TiN(111) with a monolayer of O occupying the next N sites and an H:O ratio of 1:3 in that layer, versus amorphous SiO₂ with 4.1 OH per nm², initial uptake of tricarbonyl(trimethylenemethane)ruthenium with no inhibitor, precursor at 10 Pa | transition-state theory on r²SCAN+rVV10 (no better than guessing on published processes) (remark: this method missed its lab check on sticking probabilities; first steps on ideal surfaces, not a film's selectivity; one patch of a glass that a learned potential made; the limits are for a further step that takes 1 s or no time; the reference surface relaxed to a lower form; the slab has a lower form; this approach missed its lab check on selectivity; uptake on oxidised TiN may be too low) | lower limit of log10(uptake rate on oxidized TiN / uptake rate on SiO₂) at 250 °C: -5.9 | lower limit of log10(uptake rate on oxidized TiN / uptake rate on SiO₂) at 350 °C: -6.2 | upper limit of lg(R_TiN,ox/R_SiO₂) at T = 250 °C: -4.4 | upper limit of lg(R_TiN,ox/R_SiO₂) at T = 350 °C: -1.4